Simulation summary

When the etch step (*Ge)3GeH + H(g) → (*Ge)2GeH2 + *Ge• (H• breaking the Ge-Ge back bond) on (111) surface of germanium with every outermost atom terminated by a single hydrogen atom (simulation cell of 1.25 nm²) is calculated with r2SCAN+rVV10, the length of the new germanium–hydrogen bond in the reaction product is 1.55 angstrom.